Computed values

## the gas-phase dissociative ionization e⁻ + NbBr4 → NbBr3⁺ + Br + 2 e⁻
ωB97M-V//ωB97X-D3(BJ) results
remark: not checked against measurements
thermochemical threshold energy at 0 K: 11.23 eV

## symmetric (221)[1-10] tilt GB (Σ = 9) in CsCl-type NiAl decorated with B interstitials, 1.35 solute atoms per nm²
r2SCAN results
remark: a lower structure may exist
shortest B-Ni distance: 1.97 Å
shortest B-Al distance: 2.12 Å
expansion normal to the boundary, relative to the clean one: 0.14 Å